Simulation summary

BiY₆Se₅ (C2/m) by HISS => computed band gap 0.00 eV
sodium bifluoride (NaHF₂) (Pnnm) by DD-r2SCANH => computed band gap 13.78 eV
RuV₇ (I4/mmm), (100) facet, 4.2 Å film by GGA-PBEsol => computed band gap 0.00 eV
Sc4GeTe4 (C2/m), (110) surface, 3.8 Å film by HSE => computed band gap 0.96 eV
TlFrCl₃ (Fm3̄m) by HSE => computed band gap 2.06 eV
Zn₂CdMg₂S₅ (I4̄m2) by r²SCAN => computed band gap 2.81 eV
Co₂FeB, film with its surfaces parallel to the (010) planes, about 10 Å thick, with Ni for the outermost Co by r²SCAN => computed band gap 0.00 eV
iron indium selenide (FeIn₂Se₄) (I4̄2m), (101) facet, 5.1 Å film by GGA-PBEsol => computed band gap 0.00 eV